First-principles data

Fe1 Pt3 Si4 [R3] | PBE (remark: doubtful: it includes the strain energy of another functional's geometry) | enthalpy of formation -0.4 eV/atom